First-principles data

r2SCAN+rVV10 with HSE06 band edges predicts that the tetragonal Ag2BaGeS4(110)/hexagonal MoTe2(0001) interface has a VBO (Ag2BaGeS4 relative to MoTe2) of 0.626 eV and a CBO (Ag2BaGeS4 relative to MoTe2) of 1.04 eV.
r2SCAN+rVV10 with HSE06 band edges gives the orthorhombic LaBO3(011)/hexagonal MoSe2(0001) interface a VBO (LaBO3 relative to MoSe2) of -0.806 eV and a CBO (LaBO3 relative to MoSe2) of 4.53 eV.
r2SCAN+rVV10 with HSE06 band edges predicts that the PbFCl-type LaSF(001)/cubic CaS(100) interface has a VBO (LaSF relative to CaS) of -0.0810 eV and a CBO (LaSF relative to CaS) of -1.12 eV.
r2SCAN+rVV10 with HSE06 band edges predicts that the rhombohedral Bi2GeTe4(0001)/cubic InP(111)A interface, lattice match 2 has a VBO (Bi2GeTe4 relative to InP) of -0.539 eV and a CBO (Bi2GeTe4 relative to InP) of -1.58 eV.